At the HISS level, Ta substituting for Ca in orthorhombic CaZrO3 in Pnma (1 in 8) shows a computed maximum gap around the Fermi energy of 4.175 eV, a computed HOMO-LUMO gap of 2.108 eV, a net spin magnetic moment per cell of 1 μB and a maximum site-projected spin moment of 0.490 μB.

At the HSE06 level, a neutral Sn antisite on the Au site (Sn_Au) (10-fold site) in Au2Cu2Sn in I4mm, no. 107 (25 atoms per supercell) shows a mean density of states in a window of roughly ±0.4 eV centred on EF of 0.236 states/eV per atom.